HSE06 predicts that Bi3AlO6 [Cmc21] has a formation energy from the elements of -1.54 eV/atom.

r2SCAN+rVV10 gives Sc3PbO [Pm-3m] a formation energy from the elements of -1.54 eV/atom.

r2SCAN+rVV10 gives NiGeSb [Pbca, No. 61] a formation energy from the elements of -0.16 eV/atom.

HSE06 predicts that K2U3Te4O18 [P-1, No. 2] has a formation energy from the elements of -2.20 eV/atom.

HSE06 gives AgCuCdSnSe4 [I-4] a formation energy from the elements of -0.46 eV/atom.

r2SCAN predicts that LaTi2Rh2 [I4/mmm, No. 139] has a formation energy from the elements of -0.69 eV/atom.

HSE06 predicts that RaSm2Mo4O16 [C2/c] has a formation energy from the elements of -2.54 eV/atom.

r2SCAN+rVV10 gives Bi11In20WSe48 [P1, No. 1] a formation energy from the elements of -0.48 eV/atom.

r2SCAN predicts that La2IrO6 [P2_12_12_1, No. 19] has a formation energy from the elements of -2.49 eV/atom.

rev-vdW-DF2 predicts that AlTe [P63/mmc] has a formation energy from the elements of -0.38 eV/atom.

r2SCAN+rVV10 gives trilithium antimonide [Fm-3m, No. 225] a formation energy from the elements of -0.72 eV/atom.

r2SCAN gives Mo3Cr13 [Amm2, No. 38] a formation energy from the elements of 0.09 eV/atom.

r2SCAN predicts that La4Mg3In [Im-3m] has a formation energy from the elements of -0.27 eV/atom.

r2SCANh predicts that CaLa11In8Ga12O48 [F222, No. 22] has a formation energy from the elements of -2.68 eV/atom.

r2SCAN+rVV10 gives NaPrTe2 [Fd-3m, No. 227] a formation energy from the elements of -1.58 eV/atom.

r2SCAN+rVV10 gives KTl4Se2I [I4/mcm, No. 140] a formation energy from the elements of -0.72 eV/atom.

r2SCAN+rVV10 gives SrSn3Se4 [Pm-3m, No. 221] a formation energy from the elements of -0.92 eV/atom.

r2SCAN gives CaTa2Ir2 [I4/mmm, No. 139] a formation energy from the elements of -0.61 eV/atom.

r2SCAN+rVV10 predicts that Sc2MgHf [P4/mmm, No. 123] has a formation energy from the elements of -0.01 eV/atom.

r2SCAN predicts that TbAsS [Pnma, No. 62] has a formation energy from the elements of -1.82 eV/atom.

r2SCAN+rVV10 predicts that LiCd2InTe4 [I-42m] has a formation energy from the elements of -0.64 eV/atom.

PBEsol gives MgGa2SiN4 [I-42m, No. 121] a formation energy from the elements of -0.90 eV/atom.

LDA gives AlTa11N12 [R32, No. 155] a formation energy from the elements of -1.43 eV/atom.

r2SCAN predicts that Ba3SiS5 [Pnma] has a formation energy from the elements of -2.03 eV/atom.